Computed values

| compound | space group | method | Voigt–Reuss–Hill shear modulus [GPa] | E_Hill [GPa] | polycrystalline Poisson's ratio ν (Hill average) | polycrystalline longitudinal sound velocity [km/s] | aggregate shear-wave velocity VS [km/s] | Debye temperature from elastic constants [K] |
|---|---|---|---|---|---|---|---|---|
| HgZn2S3 | Fdd2, #43 | MACE-MPA-0+D3(BJ) (machine-learned potential) | 23.55 | 63.65 | 0.351 | 4.309 | 2.063 | 248.9 |